Simulation summary

r2SCAN+U predicts that Mg₃NiO₄ in Pm-3m (temperature: 300) has a share of the heat-carrying phonons' scattering that is by four-phonon collisions at 300 K by the Boltzmann equation in r2SCAN+U of 6.0 %, a free path beyond which half of the heat is carried at 300 K by the Boltzmann equation in r2SCAN+U of 204.6 nm and a rise in the lattice thermal conductivity in r2SCAN+U at 300 K with one isotope of each element of 5.7 %.
r2SCAN+U gives delafossite CuFeO₂ (temperature: 300) a share of the heat-carrying phonons' scattering that is by four-phonon collisions at 300 K by the Boltzmann equation in r2SCAN+U of 18.2 % and a free path beyond which half of the heat is carried at 300 K by the Boltzmann equation in r2SCAN+U of 92.5 nm.
r2SCAN+U predicts that BaCu3O4 in Cmmm (temperature: 300) has a share of the heat-carrying phonons' scattering that is by four-phonon collisions at 300 K by the Boltzmann equation in r2SCAN+U of 8.5 % and a free path beyond which half of the heat is carried at 300 K by the Boltzmann equation in r2SCAN+U of 9.2 nm.
r2SCAN+U predicts that CuZn₂As₂O₆ in Pbam (temperature: 300) has a share of the heat-carrying phonons' scattering that is by four-phonon collisions at 300 K by the Boltzmann equation in r2SCAN+U of 27.9 % and a free path beyond which half of the heat is carried at 300 K by the Boltzmann equation in r2SCAN+U of 23.8 nm.
r2SCAN+U predicts that Ba₇Mn₄O₁₅ in P2₁/c (temperature: 300) has a share of the heat-carrying phonons' scattering that is by four-phonon collisions at 300 K by the Boltzmann equation in r2SCAN+U of 6.2 % and a free path beyond which half of the heat is carried at 300 K by the Boltzmann equation in r2SCAN+U of 44.3 nm.
r2SCAN+U predicts that NiMn(BO₃)₂ in R-3 (temperature: 300) has a share of the heat-carrying phonons' scattering that is by four-phonon collisions at 300 K by the Boltzmann equation in r2SCAN+U of 3.3 % and a free path beyond which half of the heat is carried at 300 K by the Boltzmann equation in r2SCAN+U of 60.5 nm.
r2SCAN+U predicts that Zn3MoO4 in P42/mmc (temperature: 300) has a share of the heat-carrying phonons' scattering that is by four-phonon collisions at 300 K by the Boltzmann equation in r2SCAN+U of 11.9 %, a free path beyond which half of the heat is carried at 300 K by the Boltzmann equation in r2SCAN+U of 57.7 nm and a rise in the lattice thermal conductivity in r2SCAN+U at 300 K with one isotope of each element of 9.5 %.
r2SCAN+U predicts that KTlTi₂V₂O₁₀ in Pna2₁ (temperature: 300) has a share of the heat-carrying phonons' scattering that is by four-phonon collisions at 300 K by the Boltzmann equation in r2SCAN+U of 13.7 % and a free path beyond which half of the heat is carried at 300 K by the Boltzmann equation in r2SCAN+U of 2.6 nm.